DFT (r2SCAN) predicts that rhombohedral Ca6MgTl (R-3m) ((0001) in-plane biaxial strain of +3%) has a volume of 36.4 Å³/atom.
DFT (r2SCAN) gives trigonal IrRu3 (P-3m1) (+2% (11-20) biaxial strain, out-of-plane dimension fixed) a calculated band gap of 0.00 eV.
DFT-PBEsol gives trigonal AlN3ScY (P3m1) ((10-10) in-plane biaxial strain of -1.6%) a lattice constant c of 7.577 Å, a density of 5.101 g/cm³, a mean distance to the nearest neighbour of 2.176 Å, a shortest distance from Al to its first shell of neighbours of 2.102 Å, a longest distance from Al to its first shell of neighbours of 2.206 Å and a strain normal to the (10-10) plane of 1.165 %.
PBE+D3(BJ) predicts that rhombohedral HgS2Zn (R3m) has an elastic constant C33 of 120.1 GPa, an elastic constant C44 of 18.70 GPa, a Poisson's ratio (Hill average) of 0.355, a longitudinal speed of sound in a polycrystal of 3.900 km/s, a transverse speed of sound in a polycrystal of 1.851 km/s and an elastic Debye temperature of 219.1 K.
DFT (r2SCAN) predicts that trigonal Hg2SSe (P3m1) (remark: doubtful: it includes the strain energy of another functional's geometry) has a formation energy of -0.20 eV/atom.
PW91 gives rhombohedral LiNbO6RbTa (R3m) an electron effective mass of 0.76 m_e.
SevenNet-l3i5 (machine-learned potential) predicts that orthorhombic HfO6Pb2Ti (Amm2) (remark: without LO-TO splitting) has a highest zone-center phonon of 683 cm-1.
DFT-PBE gives orthorhombic AlInN8Sc6 (Pmmm) (+1.5% strain applied along the [100] axis) a volume of 11.5 Å³/atom.